Compound  System  Theory  Remark  Result
surface step Rh(CH2CHCH2)(CO)2* + O* → Rh(CH2CHCH)(CO)2* + OH* on an Rh(211) slab carrying 7.5 preadsorbed O atoms per nm²  periodic surface cell of 1.07 square nanometres  r2SCAN+rVV10//rev-vdW-DF2  the same calculation in rev-vdW-DF2 missed its lab check on clean surfaces' barriers; the layer rearranges into a higher form than its reference, and a lower one may exist; the slab's lower magnetic state isn't used; it binds differently on the clean surface  change in apparent activation energy relative to the clean surface, both measured from the gas phase 2.53 eV
rutile (O2Ti)  H_i–Al_Ti, charge +1, spin 1/2, about C1 symmetry, nucleus: Ti with 6 O at 1.83 to 2.16 Å, 2.14 Å from the atom with the most spin  r2SCAN on HSE06 geometries  -  e²qQ/h of ⁴⁷Ti 18.7 MHz; Voronoi spin population of the atom -0.018 electrons
SiO2/Si(111) stack (structure 2)  Si dangling bond (backed by three Si, a centre of the Pb family) (charge +1; 1.5 Å into the Si from the interface; nearest its centre are Si at 0.0 Å, Si at 2.3 Å and Si at 2.3 Å) in a stack  PBEsol on HSE06 geometries  atoms' shifts narrowly missed their lab check; one small model of the interface  initial-state contribution to the defect-induced Si 2p binding-energy shift of an atom 0.0 Å from the defect's center 1.37 eV; defect-induced initial-state Si 2p binding-energy shift averaged over 2 atoms 2.3 Å from the defect center (lower-valued of 2 site types at that distance) 0.58 eV; defect-induced ΔE_B(Si 2p) (initial state, one atom 2.3 Å from the defect center, higher of 2 distinct values there) 0.63 eV; defect-induced ΔE_B(Si 2p) (initial state, averaged over 2 atoms 3.4 Å from the defect center) 0.46 eV; initial-state contribution to the defect-induced Si 2p binding-energy shift of an atom 3.5 Å from the defect's center 0.50 eV; initial-state contribution to the defect-induced Si 2p binding-energy shift of an atom 3.8 Å from the defect's center 0.38 eV
A-La2O3  H_i–Sr_La, spin-1/2 center with charge -1, near-Cs symmetry  HSE06  this charge is never the stable one  total spin population on the H atoms 0.66 electrons; total spin population on the La atoms 0.00 electrons; total spin population on the O atoms 0.34 electrons; total spin population on the Sr atoms 0.00 electrons
hydroxylated (101) face of α-cristobalite (SiO2) bearing 4.9 Q³ silanols per nm²  etch step (*O)SiCl3 + HF(g) → *OH + SiCl3F(g) (HF breaking the last Si-O back bond; once the site has reacted with 2 HCl), lateral cell size: 1.63 nm²  HSE06-D3(BJ)//r2SCAN+rVV10 with a ωB97M-V cluster correction  r2SCAN+rVV10 missed its lab check on barriers  activation energy from the adsorbed state 1.72 eV; saddle-point energy relative to the separated-reactant asymptote 1.11 eV; reverse activation energy relative to the adsorbed products 1.36 eV
gas-phase protolysis of nickel acetylacetonate, Ni(acac)2 + HCOOH → Ni(HCOO)(acac) + Hacac  Hacac: acetylacetone (enol), acac: acetylacetonate  ωB97M-V//ωB97X-D3(BJ)  this method missed its lab check on transition metals' reaction enthalpies; a ground state's spin is unsure  298 K reaction enthalpy 30.6 kJ/mol; Δ_rG(100 °C, 1 bar) 23.6 kJ/mol; Δ_rG(200 °C, 1 bar) 21.5 kJ/mol; Δ_rG(300 °C, 1 bar) 19.5 kJ/mol; Δ_rG(400 °C, 1 bar) 17.4 kJ/mol
clean (0001) surface of ruthenium  O atom (in C5O5W; bonded to C, and to Ru of the surface; one of 2 alike) of the adsorbed product of the step W(CO)6 → W(CO)5* + CO*, surface coverage 0.99 nm⁻²  r2SCAN on r2SCAN+rVV10 geometries  the product may have lower forms  ground-state partial charge on O from Bader analysis -1.13 e; final-state partial charge on O from Bader analysis, including the charge of the core hole -0.76 e; adsorbate's uptake of Bader electrons in response to core ionisation (overstates the charge transfer) 0.88; spread of the O 1s initial-state shifts across like atoms (highest minus lowest) 0.24 eV
an intermediate of the gas-phase addition OsO4 + BCl3 → OsO3(BCl2O)Cl  singlet, with both the old and the new bonds  r2SCAN-D4//ωB97X-D3(BJ)  not checked against measurements  298 K enthalpy referenced to the isolated reactants 24.2 kJ/mol
InGaZnO4 quenched into the amorphous state at 270 K ps⁻¹  Zn atom (bonded to 4 O; to 3 O without the defect; 3.04 Å from the defect) at an O vacancy with one H 3.0 Å away (charge -1; as H on metal; the missing O was bonded to 1 In, 1 Ga and 1 Zn; the metals nearest to the vacant site are Zn at 1.6 Å, In at 2.0 Å, Ga at 2.5 Å, Zn at 3.1 Å and Zn at 3.5 Å)  HSE06 on r2SCAN geometries  such values missed their lab check; a learned potential made the glass; it may ionize in a larger cell; metals trap two of the electrons, and in HSE06 such forms are almost never as stable as charge +1; includes a lasting rearrangement of the glass  zinc-67 quadrupolar coupling C_Q 15.7 MHz
the reaction HI* → H* + I* on Al-terminated Ni2Al3(10-11)  -  rev-vdW-DF2  not checked against measurements  reaction energy with each species adsorbed separately -2.22 eV
an N vacancy with added 2 F near the interface of Si3N4 on the polar faces of Al0.25Ga0.75N  1.4 Å into the Al0.25Ga0.75N from interface 1, the metal face, (0001), of Al0.25Ga0.75N against Si3N4  TASK  one site in one model; the same calculation in HSE06 missed its lab check  thermodynamic charge transition level ε(+1/-1) referenced to the Al0.25Ga0.75N valence band maximum 2.91 eV
O vacancy with 2 H atoms added near the interface between orthorhombic Hf0.5Zr0.5O2(100) and amorphous SiO2  1.9 Å into the a-SiO2 from interface 1  HSE06  one site in one model; the passivant doesn't stay bonded at the defect; not checked against measurements  ΔE_pass vs. H2 molecules (exothermic < 0), E_F at midgap of o-Hf0.5Zr0.5O2 -1.54 eV